Formula	System	Method	DOS within ~0.2 eV of EF [states/eV per atom]	Strain energy Es [meV/atom]	avg. in-plane stress (+ = tension) [GPa]
3R-Ta2CS2	+1% biaxial strain in the (0001) plane	rVV10	0.291	3.154	3.023